Simulation summary

H/Si(110) (1 ML, one H on each top Si), O atom (in C5H3F6O2; bonded to C, and to Si of the surface; accepting an H bond from O) of reacted hexafluoroacetylacetone (enol) (turned into C5H3F6O2 (with H from the slab, on Si)), adsorbed at a surface density of 0.80 × 10¹⁴ per cm² | r²SCAN+rVV10 (remark: other products may be lower) | bond length O-C: 1.43 Å | bond length O-Si (to the surface): 1.70 Å | hydrogen-bond length from H to its acceptor (accepted from O): 2.17 Å | height above the adsorbate-free surface's top heavy atom: 1.5 Å
ferroelectric Pca21-phase Hf₀.₅Zr₀.₅O₂ with uncompensated V_O (1.56% of O sites), (111) film, -2% biaxial strain, Hf₁₆Zr₁₆O₆₃ SQS cell, homogeneous polarization switching with polar and spacer layers interchanged | LDA (remark: the same calculation in r2SCAN+rVV10 missed its lab check; real films switch at far lower fields) | intrinsic coercive field from the path's steepest slope (forward): 11.8 MV/cm | intrinsic coercive field from the path's steepest slope (backward): 8.9 MV/cm
monoclinic Ga₂O₃, Au at an interstitial site | DD-RSH-CAM (remark: a lower state may be missing; spin-orbit coupling matters here, and is left out; less sure for a partly filled d or f shell; the host's gap may be too wide; this method missed its lab check) | transition level above valence band (+1/-1): 5.53 eV | transition level below conduction band (+1/-1): 0.20 eV
gas-phase protolysis MoH2(EtCp)2 + CH3OH → MoH(CH3O)(EtCp)2 + H2 | transition-state theory with Eckart tunneling on ωB97M-V//ωB97X-D3(BJ) (remark: this method missed its lab check on rates) | log10 of the reaction probability per collision (100 °C, high-pressure limit): -36.8 | log10 of the reaction probability per collision (200 °C, high-pressure limit): -30.3 | log10 of the reaction probability per collision (300 °C, high-pressure limit): -25.9 | log10 of the reaction probability per collision (400 °C, high-pressure limit): -22.9
C1 Si1 [#216], N_C at the C core of the 30° Shockley partial dislocation, Burgers vector 1/6⟨112⟩, line along ⟨110⟩, glide plane (111), core structure: glide set, with its core atoms paired along the line, one defect per 12.3 Å of line | r2SCAN (remark: not checked against measurements) | transition level above the bulk valence band (0/-1, at the core): 1.40 eV
Mg at the Σ11 (332)[1-10] symmetric tilt grain boundary in fcc Cu, substituting for Cu, 0.83 solute atoms per nm² | r2SCAN | shortest Mg-Cu distance: 2.57 Å | Bader charge of the Mg solute: 1.58 e | expansion normal to the boundary, relative to the clean one: 0.04 Å
zinc-blende GaAs [F-43m], Na on Ga's site, net spin 0 μB at charge 0 and 1 μB at charge -1 | HISS (remark: the spin is unsure; may be a broken-symmetry spin state; such values missed their lab check) | effective phonon energy (charge 0, along the 0/-1 configuration coordinate): 11 meV | relaxation energy (charge -1, from the geometry of charge 0): 0.30 eV | Huang Rhys factor (charge -1, from the geometry of charge 0): 25 | effective phonon energy (charge -1, along the 0/-1 configuration coordinate): 12 meV | emission width at 0 K (electron capture at charge 0): 0.12 eV
adsorbed W monomer on a pseudomorphic Pt double layer on Ir(111) | transition-state theory on r²SCAN+rVV10 (remark: not checked against measurements; the added element's arrangement is assumed) | rate per path of hopping in the easiest direction (25 °C): 6.1e+09 s⁻¹ | rate per path of hopping in the easiest direction (100 °C): 2.3e+10 s⁻¹ | rate per path of hopping in the easiest direction (250 °C): 1e+11 s⁻¹
OH-terminated α-cristobalite SiO₂(101) with 4.9 single Si-OH groups per nm², band of the O-H stretch of OH bonded to Si (2 modes per cell) at the reacting site before the step O-SiMe3* + [AlMe2(OiPr)]2 → O-Al2Me3(OiPr)2* + SiMe4 (earlier: SiMe3(NMe2) binds at O-H and loses NMe2 as HNMe2), 1.6 nm² supercell | PBEsol (remark: not checked against measurements) | infrared intensity (per cell, field normal to the surface): 35 km/mol
Mo segregated to the coincidence interface between Ru(0001) and N-terminated TaN(0001) in the WC structure, area per solute 1.01 nm², supercell with 16:13 surface cells, rotation angle 13.9°, in-plane strains in TaN of 2.2% and 2.2% | r2SCAN (remark: not checked against measurements; an idealized interface, with no sites tried inside the TaN; the fracture surfaces are metastable) | free-surface segregation energy from a substitutional site in bulk Ru (negative if bound) (solute on the TaN fracture surface): -0.61 eV
hexagonal La₂O₃, complex of La-site Y and O-site N, charge q = -1, host site O (CN 6, d(O–La) = 2.73 Å) | r2SCAN | Bader charge of La (one atom 4.1 Å from the defect's centre): 2.05 e | Bader charge of O (one atom 4.3 Å from the defect's centre): -1.37 e | Bader charge of La (one atom 4.3 Å from the defect's centre): 2.08 e | Bader charge of O (one atom 5.1 Å from the defect's centre): -1.37 e
an O vacancy near the interface of amorphous HfO2 on monolayer WS2, 1.1 Å into the amorphous HfO2 from interface 1 | HISS (remark: one site in one model; one charge is only metastable; the defect moves or rebonds away from this site; a lower structure may be missing; the same calculation in HSE06 missed its lab check) | transition level above valence band of monolayer WS2 (+2/+1): 3.65 eV
Ta on the Sc site at the Σ5 (310)[001] symmetric tilt grain boundary of L1_2 Al₃Sc, areal solute density 0.95 atoms/nm² | r2SCAN | shortest Ta-Al distance: 2.77 Å | shortest Ta-Sc distance: 3.42 Å | expansion normal to the boundary, relative to the clean one: -0.02 Å
N₂H₄* dissociation to 2 NH₂* on the Ru(0001) surface covered with 5.9 CH₃ per nm², 1.02 nm² surface supercell | rev-vdW-DF2 (remark: this method missed its lab check on clean surfaces' barriers; any barrier to entering the layer is left out) | energy of the transition state relative to the gas-phase reactant: -0.98 eV
amorphous In-Zn oxide (In:Zn = 5:1), In atom (with a share of the trapped electrons; neighbours O at 2.10, 2.13 and 2.21 Å; nearest metal Zn at 3.01 Å; 2.43 Å from the defect) at interstitial H (charge -1; as a hydroxyl; nearest metals In at 2.4 Å, In at 2.7 Å, In at 2.8 Å, In at 2.8 Å and Zn at 3.2 Å) | r2SCAN (remark: a learned potential made the glass; it may ionize in a larger cell; metals trap two of the electrons, and in HSE06 such forms are almost never as stable as charge +1; includes a lasting rearrangement of the glass) | gain of s electrons in the atom's sphere (relative to the same atom without the defect): 0.23
gaseous GaMe3(thf), name: trimethyl(tetrahydrofuran)gallium | binary-encounter-Bethe (BEB) theory on G0W0 levels//ωB97X-D3(BJ) (remark: not checked against measurements) | electron-impact ionization rate coefficient (Maxwellian electrons, kT = 2 eV): 6.4e-16 m³/s | electron-impact ionization rate coefficient (Maxwellian electrons, kT = 3 eV): 5.1e-15 m³/s | electron-impact ionization rate coefficient (Maxwellian electrons, kT = 5 eV): 3.3e-14 m³/s | electron-impact ionization rate coefficient (Maxwellian electrons, kT = 10 eV): 1.8e-13 m³/s
TaN [P-62m], He migration by the interstitial mechanism, in the fastest direction, along [001], under 1 bar of He, as if the solution stayed dilute and no compound formed | PBEsol + harmonic transition-state theory on rescaled r²SCAN geometries and vibrations (remark: not checked against measurements) | log10 of the permeability in atoms/(m s) (100 °C): -51.5 | log10 of the permeability in atoms/(m s) (400 °C): -21.5 | log10 of the permeability in atoms/(m s) (800 °C): -7.6
amorphous In-Ga-Zn oxide (In:Ga:Zn = 3:2:1), In atom (bonded to 5 O at 2.05 to 2.18 Å), defect-free, quenched sample 6 | r2SCAN (remark: such values missed their lab check, which had only other elements; a learned potential made the glass) | quadrupole coupling C_Q of ¹¹⁵In: 147 MHz | field-gradient asymmetry η: 0.65
amorphous Ga-Zn oxide (Ga:Zn = 2:1), O atom (bonded to 2 Ga and 1 Zn; 3.56 Å from the defect) at interstitial H (charge -1; as a hydroxyl; nearest metals Ga at 2.4 Å, Ga at 2.6 Å, Ga at 2.8 Å, Ga at 2.9 Å and Ga at 3.1 Å) | r2SCAN (remark: such values missed their lab check; a learned potential made the glass; metals trap two of the electrons) | quadrupole coupling C_Q of ¹⁷O: 5.94 MHz | field-gradient asymmetry η: 0.41
hydroxylated monoclinic ZrO₂(1̄11) surface bearing 4.5 bridging OH per nm², reaction O-Ti(NMe2)3* + H2O → O-Ti(NMe2)2(OH)* + HNMe2 (co-reactant's ligand exchange; following O-H* + Ti(NMe2)4 → O-Ti(NMe2)3* + HNMe2; the grafted Ti is bonded to two O of the surface), 1.33 nm² surface cell | transition-state theory on rev-vdW-DF2//r²SCAN+rVV10 (remark: r2SCAN+rVV10 missed its lab check on barriers; a higher saddle may lie on the way; a lower path may exist; the barrier may be largely the molecule's release from another site) | log10 of the rate constant of crossing the barrier in s⁻¹ (from the adsorbed state, 400 °C): 3.0
Si2 Ti1 [#180], cleavage along the (011̄2) plane, C40-type structure | r2SCAN (remark: this method missed its lab check; r2SCAN probably overstates the clean faces' magnetism; leaves out plastic flow and lattice trapping) | Griffith mode-I fracture toughness (lowest over the crack front's directions): 1.09 MPa m^0.5 | Griffith mode-I fracture toughness (highest over the crack front's directions): 1.13 MPa m^0.5
short-circuited MIM structure (insulator: wurtzite ZnO(0001), electrodes: MoSi₂(110)), 8 cation planes thick, tetragonal MoSi2 strained to fit the film, abrupt single-domain model, at the interface that the polarization points away from | r²SCAN+rVV10 (remark: not checked against measurements; the electrode is strained by up to 5.6%) | distance from the film's outermost cations to the electrode's first plane: 2.91 Å | buckling of the electrode's first plane: 0.90 Å | Bader charge of the nearer half of the electrode: 4.45 e/nm² | mean Bader charge of the film's outermost O: -1.32 e | greatest height of the film's O beyond its outermost cations: 0.76 Å
α-Ga₂O₃ (R-3c) doped with Ti on 3.12% of the Ga sites (1.3×10²¹ cm⁻³), dopants neutral and periodically arranged, cell fixed at undoped r2SCAN, Wyckoff site symmetry 1, no SOC | r2SCAN (remark: not checked against measurements; another form is close in energy, and other methods may prefer it; dopant states pin the Fermi level, so the carrier count is an estimate) | share of the conduction band edge on Ti: 0.4 % | spin splitting of the conduction band edge (minority minus majority): 0.006 eV
GaP (F-43m) with 6.25% of the P atoms replaced by Ge (1.5×10²¹ cm⁻³), neutral dopants arranged periodically, fixed undoped r2SCAN cell, without spin-orbit interaction | LAK on r²SCAN geometries (remark: not checked against measurements) | shift of the valence band edge on doping (aligned at the host's cores): 0.351 eV | spectral weight kept by the valence band edge: 82 % | share of the valence band edge on Ge: 14 % | shift of the conduction band edge on doping (aligned at the host's cores): 0.094 eV | spectral weight kept by the conduction band edge: 98 % | share of the conduction band edge on Ge: 1.4 %